DFT results

* amorphous Si3N4 bearing 4.3 NH2 groups and 4.3 NH groups per square nanometer, surface N atom (bonded to 2 H, and to C of the adsorbate; donating an H bond to N; 0.5 Å below the adsorbate-free surface's top heavy atom) beside reacted Mo(CO)6 (turned into C6H2MoNO6 (with NH2 from the slab, on Si)), adsorbed at a surface density of 0.86 × 10¹⁴ per cm²: r2SCAN on r2SCAN+rVV10 geometries (remark: one small patch, and a learned potential made the glass; the surface is metastable, as it has a lower form; other products may be lower) N Bader charge (ground state) -1.38 e, q_Bader(N) with the core hole (hole charge included) -1.32 e